{"formula": "tetragonal V₂PdNi₃", "sg": "P4/mmm", "xc": "PBEsol", "bulk modulus B_0 [GPa]": 224}
{"formula": "tetragonal Cu₂IrAl₃", "sg": "P4/mmm", "xc": "LDA+SOC", "DOS within ~0.2 eV of E_F [states/eV per atom]": 0.324}
{"formula": "orthorhombic LuAlC", "sg": "Cmcm", "xc": "PET-MAD-S 1.6 (machine-learned potential)", "volume per atom [Å^3/atom]": 15.2}
{"formula": "rhombohedral Sr₂CaAsPO₈", "sg": "R3m", "xc": "MACE-MPA-0 (machine-learned potential)", "ΔE_f [eV atom⁻¹]": -2.72}
{"formula": "orthorhombic ZrRuSi", "sg": "Pnma", "lab value": "ZrRuSi (Fe2P type, P-62m): band gap 0 eV (a metal, no gap)", "xc": "HSE06", "computed energy gap [eV]": 0.00}
{"formula": "Zn4SiGeO8", "sg": "C2/m", "xc": "HSE06", "⟨d⟩ from the Si site to its 6 NNs [Å]": 1.830}
{"formula": "SrMg3SiN4", "sg": "Cm", "xc": "r2SCAN", "bulk modulus B_0 [GPa]": 123}
{"formula": "α-tetrathiafulvalene (C6H4S4)", "sg": "P21/c", "xc": "rVV10", "lowest zone-center optical phonon frequency (negative if imaginary) [cm⁻¹]": 40.88}
{"formula": "rhombohedral ZnCdTe₂", "sg": "R3m", "xc": "PBEsol", "volume per atom [Å^3/atom]": 31.0}
{"formula": "tetragonal CS₂ (carbon bisulfide)", "sg": "P4₂/mnm", "case": "+0.75% equibiaxial strain in (001)", "xc": "mBEEF", "computed energy gap [eV]": 3.55}
{"formula": "monoclinic Ag₃P₁₁", "sg": "Cm", "case": "+2% equibiaxial strain in (100)", "xc": "r2SCANh", "computed energy gap [eV]": 1.58}
{"formula": "rhombohedral BeCd₃TeSe₃", "sg": "R3m", "xc": "HSE06", "ΔE_f [eV atom⁻¹]": -0.68}